Simulation summary

[r2SCAN+rVV10] parallel-plate capacitor of wurtzite-type Al0.67Sc0.33N(0001) with both Pt(111) plates grounded, 8 cation planes thick, ordered alloy with zigzag chains of the rarer cation, fcc Pt strained to fit the film, abrupt single-domain model, polarized from bottom to top, with one N vacancy in the outermost layer at the bottom interface, one per 55 Å², neutral cell, planes counted from the interface that the polarization points away from (remark: not checked against measurements): electronic density of states D(EF) in cation layer 7 = 0.010 per eV per cation, electronic density of states D(EF) in cation layer 8 = 0.017 per eV per cation